First-principles data

surface-bound CHC on the mixed Al/Ir-terminated (110) plane of IrAl, surface cell area 1.02 nm² by r2SCAN+rVV10//rev-vdW-DF2 (remark: not checked against measurements) → mean formation energy per adsorbate (6.8 per nm², against CH4(g) and H2(g)) 3.59 eV, mean formation energy per adsorbate (7.8 per nm², against CH4(g) and H2(g)) 3.73 eV, mean formation energy per adsorbate (8.8 per nm², against CH4(g) and H2(g)) 3.95 eV, mean formation energy per adsorbate (9.8 per nm², against CH4(g) and H2(g)) 4.08 eV
C adlayer on the Al-terminated θ-CuAl2(001) surface, surface cell area 1.46 nm² by optB88-vdW//rev-vdW-DF2 (remark: not checked against measurements; lies above a mixture of thinner and denser layers in rev-vdW-DF2) → mean formation energy per adsorbate (2.7 per nm², against CH4(g) and H2(g)) 1.92 eV
γ-TiAl(110) (Al termination) with a CH adlayer, surface cell area 1.37 nm² by optB88-vdW//rev-vdW-DF2 (remark: not checked against measurements; the surface itself rearranges) → mean formation energy per adsorbate (8.8 per nm², against CH4(g) and H2(g)) 1.07 eV
Si-terminated hexagonal MoSi2(10-11) covered with atomic chlorine, surface cell area 1.07 nm² by rev-vdW-DF2 (remark: not checked against measurements; the surface itself rearranges; at best metastable in rev-vdW-DF2; may be far too high, as forms that rebuild the surface were set aside) → mean formation energy per adsorbate (13.1 per nm², against Cl2(g)) -1.44 eV
adlayer of atomic F on Ni-terminated δ-Ni2Si(100) (axes b < a < c), surface cell area 1.05 nm² by r2SCAN+rVV10//rev-vdW-DF2 (remark: not checked against measurements; the surface itself rearranges) → mean formation energy per adsorbate (5.7 per nm², against F2(g)) -3.63 eV, mean formation energy per adsorbate (7.6 per nm², against F2(g)) -3.60 eV, mean formation energy per adsorbate (9.6 per nm², against F2(g)) -3.51 eV, mean formation energy per adsorbate (11.5 per nm², against F2(g)) -3.48 eV
HCOO overlayer on Ru(0001), surface cell area 1.02 nm² by r2SCAN+rVV10//rev-vdW-DF2 → mean formation energy per adsorbate (9.8 per nm², against H2O(g), CH4(g) and H2(g)) 1.27 eV
atomic F adlayer on Co(0001), surface cell area 0.85 nm² by rev-vdW-DF2 (remark: not checked against measurements) → mean formation energy per adsorbate (15.3 per nm², against F2(g)) -2.91 eV, mean formation energy per adsorbate (18.8 per nm², against F2(g)) -2.69 eV
an adlayer of Me-amd on Al/Rh-terminated RhAl(110), 1.77 nm² cell, Me-amd: N,N'-dimethylacetamidinate by optB88-vdW//rev-vdW-DF2 (remark: not checked against measurements) → mean formation energy per adsorbate (0.6 per nm², against CH4(g), NH3(g) and H2(g)) 2.99 eV, mean formation energy per adsorbate (1.1 per nm², against CH4(g), NH3(g) and H2(g)) 3.00 eV, mean formation energy per adsorbate (1.7 per nm², against CH4(g), NH3(g) and H2(g)) 3.01 eV, mean formation energy per adsorbate (2.3 per nm², against CH4(g), NH3(g) and H2(g)) 3.00 eV, mean formation energy per adsorbate (2.8 per nm², against CH4(g), NH3(g) and H2(g)) 3.03 eV, mean formation energy per adsorbate (3.4 per nm², against CH4(g), NH3(g) and H2(g)) 3.05 eV